DFT results

Task: estimate the DFT-LDA result for the (100) surface of CsLi2Sb in Pmmn (4.8 Å film).
Answer: theoretical band gap 1.2 eV

Q: What does DFT (PBEsol) give for HfTiTa2Ge2 in I4mm?
A: The theoretical band gap is 0.0 eV.

Q: What does HSE06@PBE give for ordered CdSe0.25S0.75 in P-43m, no. 215?
A: The theoretical band gap is 1.8 eV.

Q: What does r2SCAN meta-GGA give for a (010) film of Mg2NiGa3 (thickness ≈ 8 Å, indices referred to the ordered cell)?
A: The theoretical band gap is 0.0 eV.